compound; case; functional; remark; stable charge with the Fermi level at the VBM of 4H-SiC [e]; stable charge with the Fermi level at the CBM of 4H-SiC [e]
C₃≡Si• centre near the nitrided SiO₂/4H-SiC interfaces on the polar faces; 0.7 Å into the 4H-SiC from interface 1, the Si face, (0001), of 4H-SiC against nitrided SiO2; HISS; "one site in one model; shallow levels aren't counted"; 1; -1